First-principles data

r2SCAN+rVV10 predicts that the reaction [C2H6N]* + Ru(tmm)(CO)3 → [C2H6N]Ru(tmm)(CO)2* + CO (Ru(tmm)(CO)3 = tricarbonyl(trimethylenemethane)ruthenium) at a full inhibitor layer of (dimethylamino)trimethylsilane (bound by SiMe3(NMe2) → SiC3H9* + C2H6N*; 0.8 per nm²) on bare amorphous HfO2 (1.19 nm² cell) (remark: an unconfirmed saddle; one patch of a glass that a learned potential made) has an interatomic distance between the reacting ruthenium and nitrogen atoms at the transition state of 3.26 Å and an interatomic distance between the reacting ruthenium and carbon atoms at the transition state of 2.99 Å.
transition-state theory on optB88-vdW//r2SCAN+rVV10 gives the reaction O-H* + Hf(MeCp)2Me(OMe) → O-Hf(MeCp)2(OMe)* + CH4 (Hf(MeCp)2Me(OMe) = methoxo(methyl)bis(methylcyclopentadienyl)hafnium) on α-cristobalite SiO2(101) with 4.9 single silanols per nm² (1.63 nm² cell, gas at 10 Pa) (remark: r2SCAN+rVV10 missed its lab check on sticking probabilities; an upper limit; with estimated vibrations) a common logarithm of the net per-site reaction rate in s⁻¹ at 150 °C, competition from other reactions ignored of -0.3, a common logarithm of the net per-site reaction rate in s⁻¹ at 250 °C, competition from other reactions ignored of -1.1, a common logarithm of the net per-site reaction rate in s⁻¹ at 350 °C, competition from other reactions ignored of -1.7 and a common logarithm of the net per-site reaction rate in s⁻¹ at 450 °C, competition from other reactions ignored of -2.1.
optB88-vdW//r2SCAN+rVV10 gives the reaction MoO2Cl2 → MoO2Cl2* (between the inhibitors) at a full inhibitor layer of p-toluidine (bound by toluidine → C7H8N* + ½ H2; 5.6 per nm²), less one molecule per cell, on bare TiN(100) (1.78 nm² cell) (remark: not checked against measurements; the top may be a constrained point on the way into the layer) a transition-state energy relative to the separated reactants of 0.91 eV and an energy barrier with respect to the adsorbed state of 1.57 eV.
transition-state theory on optB88-vdW//r2SCAN+rVV10 gives tetrakis(dimethylamido)hafnium adsorbed on a full inhibitor layer of isopropanol (bound by iPrOH → C3H7O* + ½ H2; 3.4 per nm²) on bare Cu(111) (1.48 nm² cell, gas at 10 Pa) (remark: not checked against measurements; with estimated vibrations) a log10 θ_eq of the intact molecule at 250 °C, neglecting reactions of -8.1.
rev-vdW-DF2//r2SCAN+rVV10 gives the reaction AlMe3 → C3H8Al* + H* (by C-H scission; AlMe3 = trimethylaluminium) at a full inhibitor layer of butanethiol (bound by BuSH → C4H9S* + ½ H2; 6.1 per nm²) on bare W(110) slab (1.48 nm² cell) (remark: not checked against measurements; the inhibitors move aside, over an unknown barrier) an adsorbed-product state energy with respect to the isolated reactants of 1.22 eV.
rev-vdW-DF2//r2SCAN+rVV10 predicts that the reaction Ru(tmm)(CO)3 → Ru(tmm)(CO)2* + CO* (Ru(tmm)(CO)3 = tricarbonyl(trimethylenemethane)ruthenium) at a full inhibitor layer of 1,2-ethanedithiol (bound by ethanedithiol → C2H5S2* + ½ H2; 3.2 per nm²) on bare Ru(0001) slab (1.57 nm² cell) (remark: not checked against measurements; from a constrained structure, not a true saddle; the inhibitors move aside, over an unknown barrier; the top may be a constrained point on the way into the layer) has a transition-state energy relative to the separated reactants of -0.02 eV and an E_TS(inhibited) − E_TS(uninhibited), each at its best site of 3.31 eV.